Computed values

Calculations on orthorhombic Li12Ga4SO11 (Amm2, orthorhombic) with B3LYP yield a calculated energy band gap of 3.47 eV.
With PBE, we obtain for monoclinic Ti2PtPdSi4 (Pm, monoclinic) (ε_biax = -2.4% in the (100) plane) a calculated energy band gap of 0.00 eV.